Simulation summary

Within PBEsol, Mg₂ScPd₂(101̄1) surface [#164] (12.7 Å film) is found to have a surface energy of 1.15 J/m².
PtGeS(100) surface [#29] (5.9 Å film) was studied in PBEsol, where its surface energy equals 0.77 J/m².
Within PBEsol, Nb₃V₃Pt₂(101̄0) surface [#155] (10.1 Å film) is found to have a surface energy of 2.83 J/m².
Within PET-OMAD-S (machine-learned potential), the (10-10) surface of MgLaAg2 [P63/mmc] (4.2 Å film) is found to have a surface energy of 1.08 J/m².
Within MACE-MPA-0 (machine-learned potential), HfNb₂Mo₈(100) surface [#12] (7.8 Å film) is found to have a surface energy of 2.89 J/m².
Within MS1, vanadium tetraphosphide(001) surface [#15] (10.8 Å film) (remark: doubtful: it includes the strain energy of another functional's geometry) is found to have a surface energy of 0.93 J/m².
BaScTe₃(001) surface [#12] (8.1 Å film) was studied in PET-OMAD-S+D3(BJ) (machine-learned potential), where its surface energy equals 0.67 J/m².
Within rMS-RPBEl, IrAl₃(0001) surface [#194] (3.9 Å film) is found to have a surface energy of 1.76 J/m².
The (0001) surface of Li2NiO2 [P-3m1] (14.8 Å film) was studied in rigid-ion Morse (force field), where its surface energy equals 0.70 J/m².
Within PBEsol, Co₄GaSe₈(001) surface [#216] (15.0 Å film) is found to have a surface energy of 0.32 J/m².
The (001) surface of Ta2WC3 [I4/mmm] (19.8 Å film) was studied in HSE03 (remark: doubtful: it includes the strain energy of another functional's geometry), where its surface energy equals 1.35 J/m².
Within r2SCAN, Pd₂NiAu₃Sn₆(110) surface [#12] (12.1 Å film) is found to have a surface energy of 0.93 J/m².
Within rMS-RPBEl, Ta₂Ru₃(110) surface [#139] (8.9 Å film) (remark: doubtful: it includes the strain energy of another functional's geometry) is found to have a surface energy of 2.51 J/m².
Within PBEsol+D3, TlSe-type InGaSe₂(100) surface (12.2 Å film) (remark: doubtful: it includes the strain energy of another functional's geometry) is found to have a surface energy of 0.34 J/m².
Ag₆Al(001) surface [#12] (18.8 Å film) was studied in LDA (VWN) (remark: doubtful: it includes the strain energy of another functional's geometry), where its surface energy equals 1.34 J/m².
Within HSE06, the (110) surface of BaYIn2 [P4/mmm] (5.5 Å film) (remark: doubtful: it includes the strain energy of another functional's geometry) is found to have a surface energy of 0.68 J/m².
CuBiO₃(001) surface [#14] (8.4 Å film) was studied in MACE-MPA-0 (machine-learned potential), where its surface energy equals 0.29 J/m².
Within MEAM (force field), Pd₄Cu₅(001) surface [#71] (10.6 Å film) is found to have a surface energy of 1.77 J/m².
Within HSE06, MgZnSi₂O₆(001) surface [#15] (9.9 Å film) is found to have a surface energy of 1.25 J/m².
AgAl(100) surface [#12] (8.2 Å film) was studied in EAM (force field), where its surface energy equals 0.99 J/m².
Within r2SCAN, La₃Bi₇(010) surface [#65] (13.1 Å film) is found to have a surface energy of 0.51 J/m².
Within r2SCAN, TiPdSi(001) surface [#62] (11.0 Å film) is found to have a surface energy of 2.37 J/m².
Ca₂LaTaO₆(010) surface [#12] (11.7 Å film) was studied in vdW-DF-C09 (remark: doubtful: it includes the strain energy of another functional's geometry), where its surface energy equals 1.19 J/m².
Within r2SCAN, SbGaS₂Te(010) surface [#9] (9.3 Å film) (remark: doubtful: it includes the strain energy of another functional's geometry) is found to have a surface energy of 0.08 J/m².